InAlPAs [R3m], (11-20) surface, 6.1 Å film by DFT-PBEsol => computed Eg 0.43 eV
AlOCl [Pmmn], atomically thin sheet, 3-layer stack by DFT (r2SCAN) => computed Eg 6.68 eV
cubic perovskite BaSnO3 by PBE0 => computed Eg 3.30 eV; vs measured: band gap 3.1 eV (perovskite)
Nb2AsP(010) slab [Imm2], 5.2 Å thick film by DFT (LDA) => computed Eg 0.00 eV